First-principles data

formula; space group; system; functional; remark; result
bare monoclinic HfO2(-111); -; ordered monolayer of the phosphonic acid C6H7O3P (R-PO(OH)2 → RPO3H* + H*, R = phenyl, H* on a surface anion); optB88-vdW on rev-vdW-DF2 geometries; "not checked against measurements; a small difference, which magnifies errors; at one density or more, a proton has passed between the heads, so the equation gives their average form; at one density or more, protons moved, so the layer isn't quite the equation's product"; differential reaction energy per molecule from 2.29 to 4.58 molecules/nm² (negative = favorable) -2.3 eV
N2O on an amorphous SiO2 surface with an Si-CH3 density of 4.1 nm⁻²; -; molecularly adsorbed at 0.69 per nm²; RPBE-D3//r²SCAN+rVV10; "not checked against measurements; one small patch, and a learned potential made the glass"; energy of adsorption, negative when adsorption is favorable -0.30 eV
an interstitial O2 molecule in amorphous In-Ga-Zn oxide (In:Ga:Zn = 2:3:1); -; at a site beside a void where it rests at charge 0 as a triplet O2 molecule, with O bonded to no metal, and O bonded to no metal; HSE06 (relaxed in HSE06); "a learned potential made the glass; not checked against measurements, and a related check on crystals missed; one site in one model; includes a lasting rearrangement of the glass"; defect correlation energy U_eff 0.03 eV
alpha-Al2O3; R-3c; F on O's site next to Mg on Al's site, in its lowest form at each charge; HSE06 hybrid DFT; not checked against measurements; "ΔE_f (q = 0) at a hydrostatic volume change ΔV/V_0 = -1.5% 116 meV; ΔE_f (q = 0) at a hydrostatic volume change ΔV/V_0 = +1.5% -118 meV; ΔE_form (-2% biaxial strain, (001) plane, q = 0) 238 meV; ΔE_form (+2% biaxial strain, (001) plane, q = 0) -262 meV; formation energy at -1% strain under [100] uniaxial stress relative to the unstrained crystal, charge state 0, energetically most favourable orientation 20 meV; formation energy at +1% strain under [100] uniaxial stress relative to the unstrained crystal, charge state 0, energetically most favourable orientation -70 meV"
aqueous cleavage of the Si-Si bond of Si(OSiH3)2(SiH3)-SiH3 (a cluster model of silicon under its native oxide) by water; -; 3 additional explicit water molecules, pure water, associative pathway, not the lowest one found; ωB97M-V/SMD//B3LYP-D4; this method missed its lab check; activation free energy at 25 °C (largest rise from the reactants or any earlier minimum) 93.7 kJ mol⁻¹
InGaZnO4 with an amorphous structure; -; "O atom (bonded to 2 In, 1 Ga and 1 Zn; 3.86 Å from the defect) at an O vacancy (charge +2; the missing O was bonded to 1 In and 3 Zn; nearest metals Zn at 2.0 Å, Zn at 2.1 Å, In at 2.3 Å, Zn at 2.6 Å and In at 3.2 Å)"; r2SCAN meta-GGA; "not checked against measurements; a learned potential made the glass; without the cell's charged background, about 0.2 eV higher per unit of positive charge; with the core hole its sign may differ"; "initial-state chemical shift of the O 1s binding energy from its mean in the defect-free film 0.44 eV; defect-induced initial-state shift in the O 1s binding energy of the same atom 0.23 eV"
zincblende InP; F-43m, no. 216; Ni at an interstitial site (Ni_i), zero net charge; DFT (PBEsol); -; "minimum principal value of the onsite force-constant tensor Φ_ii of the nickel atom 2.1 eV/Å²; on-site force constant of Ni along the intermediate principal axis 2.7 eV/Å²; on-site IFC of Ni (stiffest axis) 2.7 eV/Å²"
amorphous In-Zn-O with In:Zn = 1:3; -; "In atom (neighbours O at 2.13, 2.17, 2.18, 2.19 and 2.24 Å; nearest metal Zn at 3.06 Å; 4.44 Å from the defect) at an O vacancy (charge +1; the missing O was bonded to 1 In and 3 Zn; nearest metals In at 1.9 Å, Zn at 2.0 Å, Zn at 2.1 Å, Zn at 2.3 Å and Zn at 3.4 Å)"; r2SCAN meta-GGA; "not checked against measurements; a learned potential made the glass; it may ionize in a larger cell; this method's Ga and In couplings were 30 to 70% too small in two measured radicals; the isotropic part lacks core polarization; this form is never the stable one in HSE06"; "A_iso(¹¹⁵In) 76.3 MHz; smallest-magnitude principal value of the ¹¹⁵In hyperfine tensor 75.1 MHz; ¹¹⁵In A-tensor principal value (middle by absolute value) 75.7 MHz; principal value of A(¹¹⁵In) with the largest magnitude 78.3 MHz"
a shorted capacitor of wurtzite Al0.67Sc0.33N (0001) between Pt(110) electrodes; -; 8 cation planes thick, ordered alloy with zigzag chains of the rarer cation, fcc Pt strained to fit the film, abrupt single-domain model; RPBE on r²SCAN+rVV10 geometries; "not checked against measurements; the electrode is strained by up to 6.5%"; electric field across the film thickness (negative when opposing the polarisation) -0.9 MV/cm
reaction HCl* + O* → OH* + Cl* on Co/Si-terminated CoSi2(110); -; -; harmonic transition-state theory on r²SCAN+rVV10//rev-vdW-DF2; the same calculation in rev-vdW-DF2 missed its lab check on barriers; log10 of the site-normalized backward rate constant in s⁻¹ at unit coverages, 300 °C 9.0
Dy2O3; Ia-3; W on Dy's site, on the 8a site with 6 O neighbours at a mean 2.28 Å; HSE06 hybrid DFT; -; FWHM at room temperature of the luminescence from electron capture by a centre of charge +3 0.73 eV
Si(100)-(2×1) with the dangling bond of every dimer atom saturated by one H; -; "C atom (in C10H10Ni; bonded to H and 2 C, and to Si of the surface; one of 2 alike) of reacted NiCp2 (inserted into a surface Si-Si bond), areal coverage of 0.85 per square nanometer"; HSE06 ΔSCF on r²SCAN+rVV10 geometries; "its lab check passed, but had no case like this; other products may be lower"; BE(C 1s) relative to E_vac of the surface prior to adsorption (single-line experimental calibration) 288.98 eV
Ru(cyclo[CH2CHCHCHCHCH])(C6H6) adsorbed on Ru(10-11); -; -; r²SCAN+rVV10//rev-vdW-DF2; the same calculation in rev-vdW-DF2 missed its lab check; formation energy referenced to solid Ru and gas-phase CH4 and H2 9.96 eV
pristine (100) surface of TiN; -; "reaction RuCp2 → C10H9Ru* + H* (by C-H scission, with the H going to the surface's N; RuCp2 = bis(cyclopentadienyl)ruthenium), 1.16 nm² supercell, gas pressure 10 Pa"; transition-state theory on rev-vdW-DF2//r²SCAN+rVV10; "this method missed its lab check on sticking probabilities; with estimated vibrations"; log10 of the forward rate constant from the adsorbed state (s⁻¹) at 250 °C 4.0
gas-phase reaction GeMe3(OEt) → GeHMe3 + MeCHO; -; -; CCSD(T)//PBE0-D3(BJ); not checked against measurements; single-step enthalpy barrier at 298 K 262.0 kJ mol⁻¹
Ba-substituted perovskite SrTiO3 (4 Ba on Sr sites per 8 formula units); -; one quasi-random cell, (001) film clamped to the lattice of SrMoO3, space group Cc; DD-PBE0 on r²SCAN+rVV10 geometries; "not checked against measurements; for one orientation of the dopants"; calculated E_g 3.5 eV